Calculated properties

BaSrAg2Se2F2 (space group P4mm, #99); r²SCAN; me* (∥ ab) 0.30 m_0; me* along c 0.44 m_0
Cs3Np3ZrSe8 (space group R-3m, #166); r²SCAN+rVV10; me* (∥ ab) 0.39 m_0; me* along c 1.1 m_0